compound & symmetry & system & method & remark & equilibrium E_a for Nb-vacancy-assisted diffusion from the ground-state site, Nb-rich [eV] & equilibrium E_a for Nb-vacancy-assisted diffusion from the ground-state site, N-rich [eV] \\
\hline
niobium nitride & P-6m2 & Re dissolved, rich limits set by the pure elements or spontaneous vacancies, ignoring other compounds & PBEsol on r2SCAN geometries & the same calculation in r2SCAN missed its lab check & 6.73 & 4.07 \\
Nb4N3 & I4/mmm & dissolved Ge, rich limits set by the pure elements or spontaneous vacancies, ignoring other compounds & PBEsol on r2SCAN geometries & the same calculation in r2SCAN missed its lab check & 5.28 & 3.25 \\